Calculated properties

* Sn3PbSi2 (Imm2, no. 44): HSE06 lowest ω_opt(Γ) (< 0 if imaginary) 37.12 cm⁻¹
* PrNiSi (P4/nmm, no. 129): PBEsol+SOC net magnetic moment μ 0.77 μ_B/atom
* CuInAl4O8 (F-43m, no. 216): GW (G0W0@r2SCAN) calculated Eg 1.50 eV
* YZnAsO (P4/nmm, no. 129): MACE-MPA-0 (machine-learned potential) E_form -1.87 eV atom⁻¹
* Ti4C2SbAs (P-6m2, no. 187): r2SCAN mean atomic volume 14.1 Å³ per atom
* SrPdH4 (Immm, no. 71): r2SCAN mean atomic volume 12.3 Å³ per atom
* KCaIrH6 (F-43m): N12 E_form -0.36 eV atom⁻¹
* CuGePO (R3m, no. 160): PBEsol mean atomic volume 15.5 Å³ per atom